Calculated properties

At the DFT (r2SCAN) level, B substituted at the W position in non-crystalline WSi2 (unweighted average over sites) (remark: a learned potential made the glass) shows a B Bader charge of -1.52 e, a Bader atomic volume of B of 12.8 Å3, a local magnetic moment of B of 0 Bohr magnetons and a nearest-neighbour distance from B of 2.03 Å.